Within rev-vdW-DF2, CH$_2$ on the (211) surface of rhodium is found to have a net QTAIM charge on the adsorbate of -0.20 e, a change in work function due to adsorption of one adsorbate per 1.07 nm² of -0.08 eV and a highest harmonic wavenumber of the adsorbate of 3002 1/cm.

SiBrCl$_2$ adsorbed on the Si-terminated (112) surface of tetragonal MoSi$_2$ was studied in rev-vdW-DF2, where its net QTAIM charge on the adsorbate equals -0.30 e, its change in work function due to adsorption of one adsorbate per 1.24 nm² equals 0.43 eV and its highest harmonic wavenumber of the adsorbate equals 533 1/cm.

Within rev-vdW-DF2, CH3O adsorbed on Si-terminated C54-TiSi2(111) is found to have a net QTAIM charge on the adsorbate of -0.83 e, a change in work function due to adsorption of one adsorbate per 1.36 nm² of -0.36 eV and a highest harmonic wavenumber of the adsorbate of 3038 1/cm.

Within rev-vdW-DF2, CHOH adsorbed on θ-CuAl$_2$(001) with Al termination is found to have a net QTAIM charge on the adsorbate of -1.55 e, a change in work function due to adsorption of one adsorbate per 1.46 nm² of -0.25 eV and a highest harmonic wavenumber of the adsorbate of 3551 1/cm.

HfCp(NMe2)3 adsorbed on hydroxylated monoclinic HfO2(-111), with 2.3 terminal OH, 2.3 bridging OH and 2.3 H2O per nm² (coverage 0.76 per nm², intact) was studied in r2SCAN+rVV10, where its net atoms-in-molecules (Bader) charge on the adsorbate equals 0.07 e and its adsorption-induced change in vacuum level, ΔE$_{vac}$ equals -0.64 eV.

N2O adsorbed on TiN(111), with a full layer of O in the places of the next N (coverage 1.08 per nm², intact) was studied in r2SCAN+rVV10 (remark: an idealized termination; at best metastable, as a reacted form is lower in r2SCAN+rVV10), where its net atoms-in-molecules (Bader) charge on the adsorbate equals 0.00 e and its Δφ upon adsorption equals -0.02 eV.

atomic H adsorbed on Ru(0001) precovered with 1.9 dmbd per nm² (1.59 nm² cell, dmbd: 2,3-dimethylbutadiene) was studied in rev-vdW-DF2, where its net QTAIM charge on the adsorbate equals -0.28 e, its work function shift upon adsorption equals 0.07 eV and its highest harmonic wavenumber of the adsorbate equals 1097 1/cm.

Al(CH$_3$)$_2$ on the (110) surface of tungsten was studied in rev-vdW-DF2 (remark: some starts fell apart, so it may be short-lived), where its net QTAIM charge on the adsorbate equals 0.31 e, its change in work function due to adsorption of one adsorbate per 1.14 nm² equals -0.33 eV and its highest harmonic wavenumber of the adsorbate equals 3031 1/cm.

Within r2SCAN+rVV10, NMe3 adsorbed on bare RuAl(110) (coverage 1.00 per nm², intact) is found to have a net atoms-in-molecules (Bader) charge on the adsorbate of 0.04 e and a Δφ upon adsorption of -1.02 eV.

SiH3(NMe2) adsorbed on a free monolayer of h-BN (coverage 0.74 per nm², intact) was studied in r2SCAN+rVV10, where its net atoms-in-molecules (Bader) charge on the adsorbate equals 0.00 e and its adsorption-induced change in vacuum level, ΔE$_{vac}$ equals -0.05 eV.

ZrCl$_4$ on the α-cristobalite SiO$_2$(101) facet with 4.9 Si–CH$_3$ moieties per nm² (coverage 0.61 per nm², intact) was studied in r2SCAN+rVV10, where its net atoms-in-molecules (Bader) charge on the adsorbate equals 0.00 e and its adsorption-induced change in vacuum level, ΔE$_{vac}$ equals 0.17 eV.

Rh(C2H4)Cp adsorbed on Si-terminated MnP-type RhSi(011) (axes b < a < c) was studied in rev-vdW-DF2, where its net QTAIM charge on the adsorbate equals 0.06 e, its change in work function due to adsorption of one adsorbate per 1.58 nm² equals -0.94 eV and its highest harmonic wavenumber of the adsorbate equals 3154 1/cm.